Computed values

We ran r²SCAN+rVV10 on the band of the symmetric C-H stretch of CH3 bonded to Si (2 modes per cell) at the reacting site after the step O-H* + SiMe3(OMe) → O-SiMe2(OMe)* + CH4 on amorphous SiO2 with 4.1 OH/nm² (1.5 nm² cell) (remark: such values missed their lab check in r2SCAN+rVV10; one small patch, and a learned potential made the glass; the product may have lower forms) and found that its position of the band's lowest-lying mode in the harmonic approximation is 3021 cm^-1 and its harmonic frequency ω of the band's highest-frequency mode is 3027 cm^-1.

When the band of the bend of CH bonded to two C and Ru (mixed with the C-C stretch of CH bonded to two C and Ru; the 3rd highest in wavenumber of 5 such; 5 modes per cell) at the reacting site after the step Ru(EtCp)2 → C14H17Ru* + H* (Ru(EtCp)2 dissociates at a C-H bond of an ethyl's CH3) on pristine Ir(111) (1.0 nm² cell) is calculated with r²SCAN+rVV10 (remark: such values missed their lab check in r2SCAN+rVV10; the product may have lower forms), the position of the band's lowest-lying mode in the harmonic approximation is 1028 cm^-1 and the harmonic frequency ω of the band's highest-frequency mode is 1075 cm^-1.

We ran r²SCAN+rVV10 on the band of the antisymmetric C-H stretch of CH3 bonded to C (6 modes per cell) at the reacting site after the step SiH3(NiPr2) → SiH3* + NiPr2* on pristine Ru(0001) (1.0 nm² cell) (remark: such values missed their lab check in r2SCAN+rVV10; the product may have lower forms) and found that its position of the band's lowest-lying mode in the harmonic approximation is 3086 cm^-1 and its harmonic frequency ω of the band's highest-frequency mode is 3129 cm^-1.

We ran r²SCAN+rVV10 on the band of the antisymmetric deformation of CH3 bonded to N (4 modes per cell) at the reacting site after the step N-Hf(NH2)(NMe2)2* + NH3 → N-Hf(NH2)2(NMe2)* + HNMe2 (earlier: Hf(NMe2)4 binds at N-H and loses NMe2 as HNMe2, then NH3 replaces the grafted group's NMe2 with NH2, releasing HNMe2) on β-Si3N4(0001) with NH2 and NH coverages of 6.0 and 6.0 nm⁻² (1.5 nm² cell) (remark: such values missed their lab check in r2SCAN+rVV10; the product may have lower forms) and found that its position of the band's lowest-lying mode in the harmonic approximation is 1455 cm^-1, its harmonic frequency ω of the band's highest-frequency mode is 1497 cm^-1, its harmonic wavenumber ν̃ probed by a surface-normal electric field is 1477 cm^-1 and its IR frequency in the harmonic approximation, with the E-field along the surface is 1469 cm^-1.

We ran r²SCAN+rVV10 on the band of the Ge-H stretch of GeH2 bonded to Ge and Si (2 modes per cell) at the reacting site after the step Ge2H6(g) → Ge2H5* + H* (at two bonded surface atoms (bare Si and bare Si)) on otherwise H-terminated Si(110) (1.3 nm² cell) (remark: the product may have lower forms) and found that its position of the band's lowest-lying mode in the harmonic approximation is 2102 cm^-1 and its harmonic frequency ω of the band's highest-frequency mode is 2134 cm^-1.